Computed values

r2SCAN meta-GGA predicts that Cu in an interstitial position in zinc-blende aluminum arsenide in F-43m (charge state +1) has a Cu–As distance to the 4 nearest As neighbors of 2.49 Å, a spring constant along the Cu–As axis for each of the 4 nearest As atoms of 2.4 eV/Å², a Cu–Al distance to the 6 nearest Al neighbors of 2.89 Å and a spring constant along the Cu–Al axis for each of the 6 nearest Al atoms of 0.6 eV/Å².